We ran r²SCAN on Sc₅Co₄Zn (P4/mmm, tetragonal) and found that its mean Bader charge on scandium atoms is 1.43 e, its mean Bader charge on cobalt atoms is -1.49 e and its mean Bader charge on zinc atoms is -1.18 e.
When PtGe (C2/m, monoclinic) is calculated with r²SCAN, the number of electrons in occupied 5d states per Pt atom is 9.0, the occupied Pt 5d band center relative to the Fermi level is -4.03 eV, the number of electrons in occupied 4s states per Ge atom is 1.5, the occupied Ge 4s band center relative to the Fermi level is -9.15 eV, the number of electrons in occupied 4p states per Ge atom is 2.6 and the occupied Ge 4p band center relative to the Fermi level is -4.38 eV.
When Ca₂Pt₅Si₂ (P4/mmm, tetragonal) is calculated with r²SCAN, the CIELAB lightness L* is 85, the CIELAB a* (+ red, − green) is -2, the yellowness (b*) is 5 and the chroma (C*_ab) is 5.
When Pd15Cu4Ag (P4/mmm) is calculated with r²SCAN, the nearest-neighbour Pd–Cu distance is 2.70 Å, the Pd–Pd nearest-neighbor distance is 2.70 Å and the nearest-neighbour Pd–Ag distance is 2.74 Å.
We ran r²SCAN on Sr₂IO₅ (C2, monoclinic) and found that its magnetization M is 0.00 μB per atom.
When NiIrB (Fdd2, orthorhombic) is calculated with r²SCAN, the magnitude of C_Q(B) is 0.930 MHz and the B NQR frequency ν_NQR (highest line) is 0.500 MHz.
We ran r2SCAN+rVV10 on C₇H₁₉Cl₂CuN₃ (P1̄, triclinic) and found that its energy above the convex hull is 120 meV/atom, its atomization energy per atom is 4.01 eV per atom and its mass per unit volume is 1.70 g/cm^3.
We ran r2SCAN+rVV10 on C₁₁H₁₅LaO₁₀ (P1̄, triclinic) and found that its electron effective mass for density of states calculations is 8.1 m_0, its effective density of states in the conduction band at room temperature is 5.8e+20 per cm³, its energy separation between the two lowest conduction bands is 0.15 eV, its valence-band density-of-states effective mass is 17 m_0, its effective valence band density of states (300 K) is 1.8e+21 per cm³ and its VB1–VB2 splitting is 0.39 eV.